First-principles data

| Compound | Space group | Method | Mixing energy relative to SiO$_{2}$ and GeO$_{2}$ in the Fd$\bar{3}$m structure [meV atom⁻¹] |
|---|---|---|---|
| ordered Si$_{0.5}$Ge$_{0.5}$O$_{2}$ | F$\bar{4}$3m | MACE-MPA-0 (machine-learned potential) | 2.545 |